DFT results

Task: estimate the GGA-PBEsol result for carbon at the coincidence-lattice interface of molybdenum (110) with the (0001) face of β-phase Si3N4 (one solute atom per 1.05 nm², with Si3N4 strained 3.6% and 1.5% to fit a 15:2 surface-cell match at 19.5° rotation) (remark: the same calculation in r2SCAN missed its lab check; an idealized interface, with no sites tried inside the Si3N4; the fracture surfaces are metastable).
Answer: free-surface minus interface segregation energy per solute atom (Rice-Wang, negative = embrittling), with the solute on the Mo fracture surface 0.12 eV